With r2SCAN+rVV10 with HSE06 band edges, we obtain for the Ar(110) [Fm-3m]/BaMgF4(010) [Cmc21] interface a valence-band offset (Ar minus BaMgF4) of -0.905 eV and a conduction-band offset (Ar minus BaMgF4) of 0.0417 eV.
Calculations on Ag(001) on Al2O3(11−20) (corundum structure) with r2SCAN+rVV10 yield a film–substrate separation of 2.08 Å.